Calculated properties

La(CN)₃ (Fm3̄m, cubic)
functional: r2SCAN+rVV10
net spin moment: 0.00 μB/atom

Na₂MoO₄ (Cmcm, orthorhombic)
functional: PBEsol
net spin moment: 0.00 μB/atom

ThNBr (P4/nmm)
functional: r2SCAN
net spin moment: 0.00 μB/atom

Lu₂Ir₂Bi (I4/mmm, tetragonal)
functional: r2SCAN+rVV10
net spin moment: 0.00 μB/atom

SmRh₆ZnAs₃ (P6̄m2, hexagonal)
functional: r2SCAN
remark: 4f moments left out
net spin moment: 0.00 μB/atom

Sc₂PI₂ (R3̄m, rhombohedral)
functional: vdW-DF3-opt2
net spin moment: 0.00 μB/atom

Cu3Au-type La₃In
functional: PBE
net spin moment: 0.00 μB/atom

NbSiSb (Pnma, orthorhombic)
functional: r2SCAN
net spin moment: 0.00 μB/atom